* Mg5Zn3O8 (F222), neutral F interstitial, 32-atom cell: LAK net spin moment of the cell 1 μB, largest spin moment on one atom 0.655 μB
* Li₂CoCrO₄ (lithium cobalt chromium oxide) (P2/m, No. 10), Fe(Co) defect, 1 in every 8 substituted: r²SCAN net spin moment of the cell 27 μB, largest spin moment on one atom 3.930 μB
* L12 CrPt₃, Bi(Cr) defect, 1 in every 8 substituted: BEEF-vdW (remark: doubtful) net spin moment of the cell 20 μB
* HfTi₂VSe₈ (hafnium titanium vanadium selenide), I(Se) defect (next to 1 Hf and 2 Ti) in a sheet, 1 in every 16 substituted: HSE06 (remark: doubtful: the cells may be in different spin or electronic states, so their differences needn't come from the stated change) net spin moment of the cell 4 μB, largest spin moment on one atom 1.867 μB